DFT results

formula & symmetry & case & method & result \\
\hline
AlB2-type NbB$_{2}$ & - & r2SCAN structure & r2SCAN & Sharvin conductance per unit area through the (0001) plane 1.26 ×10¹⁵ S/m²; Sharvin conductance per unit area through the (10$\bar{1}$0) plane 1.24 ×10¹⁵ S/m²; Sharvin conductance per unit area through the (11$\bar{2}$0) plane 1.25 ×10¹⁵ S/m²; Sharvin conductance per unit area through the (10$\bar{1}$1) plane 1.24 ×10¹⁵ S/m² \\
tetragonal Pt$_{2}$CuAl & P4/mmm & r2SCAN structure & PBEsol & Sharvin conductance per unit area through the (001) plane 0.402 ×10¹⁵ S/m²; Sharvin conductance per unit area through the (100) plane 0.323 ×10¹⁵ S/m²; Sharvin conductance per unit area through the (110) plane 0.314 ×10¹⁵ S/m²; Sharvin conductance per unit area through the (101) plane 0.381 ×10¹⁵ S/m²; Sharvin conductance per unit area through the (111) plane 0.359 ×10¹⁵ S/m² \\
tetragonal Zr$_{2}$Ni$_{2}$Sn & P4/mbm & r2SCAN structure & r2SCAN + spin-orbit coupling & Sharvin conductance per unit area through the (001) plane 0.715 ×10¹⁵ S/m²; Sharvin conductance per unit area through the (100) plane 0.277 ×10¹⁵ S/m²; Sharvin conductance per unit area through the (110) plane 0.266 ×10¹⁵ S/m²; Sharvin conductance per unit area through the (101) plane 0.655 ×10¹⁵ S/m²; Sharvin conductance per unit area through the (111) plane 0.609 ×10¹⁵ S/m² \\
tetragonal YPd$_{5}$Al$_{2}$ & I4/mmm & r2SCAN structure & HSE06 & Sharvin conductance per unit area through the (001) plane 0.227 ×10¹⁵ S/m²; Sharvin conductance per unit area through the (100) plane 0.376 ×10¹⁵ S/m²; Sharvin conductance per unit area through the (110) plane 0.426 ×10¹⁵ S/m²; Sharvin conductance per unit area through the (101) plane 0.375 ×10¹⁵ S/m²; Sharvin conductance per unit area through the (111) plane 0.419 ×10¹⁵ S/m² \\
orthorhombic LaNi$_{2}$AsN & Cmcm & r2SCAN structure, axes a < c < b & HSE06 & Sharvin conductance per unit area through the (001) plane 0.535 ×10¹⁵ S/m²; Sharvin conductance per unit area through the (100) plane 0.526 ×10¹⁵ S/m²; Sharvin conductance per unit area through the (010) plane 0.292 ×10¹⁵ S/m²; Sharvin conductance per unit area through the (110) plane 0.517 ×10¹⁵ S/m²; Sharvin conductance per unit area through the (101) plane 0.514 ×10¹⁵ S/m²; Sharvin conductance per unit area through the (011) plane 0.498 ×10¹⁵ S/m² \\
tetragonal Zr$_{3}$Te & I$\bar{4}$ & r2SCAN structure & r2SCAN & Sharvin conductance per unit area through the (001) plane 0.150 ×10¹⁵ S/m²; Sharvin conductance per unit area through the (100) plane 0.181 ×10¹⁵ S/m²; Sharvin conductance per unit area through the (110) plane 0.185 ×10¹⁵ S/m²; Sharvin conductance per unit area through the (101) plane 0.162 ×10¹⁵ S/m²; Sharvin conductance per unit area through the (111) plane 0.169 ×10¹⁵ S/m² \\
tetragonal Li$_{4}$RhH$_{5}$ & I4/mmm & r2SCAN structure & r2SCAN & Sharvin conductance per unit area through the (001) plane 0.420 ×10¹⁵ S/m²; Sharvin conductance per unit area through the (100) plane 0.388 ×10¹⁵ S/m²; Sharvin conductance per unit area through the (110) plane 0.364 ×10¹⁵ S/m²; Sharvin conductance per unit area through the (101) plane 0.435 ×10¹⁵ S/m²; Sharvin conductance per unit area through the (111) plane 0.439 ×10¹⁵ S/m² \\
hexagonal Zr$_{5}$CSb$_{3}$ & P6$_{3}$/mcm & r2SCAN structure & LAK & Sharvin conductance per unit area through the (0001) plane 0.351 ×10¹⁵ S/m²; Sharvin conductance per unit area through the (10$\bar{1}$0) plane 0.234 ×10¹⁵ S/m²; Sharvin conductance per unit area through the (11$\bar{2}$0) plane 0.237 ×10¹⁵ S/m²; Sharvin conductance per unit area through the (10$\bar{1}$1) plane 0.316 ×10¹⁵ S/m² \\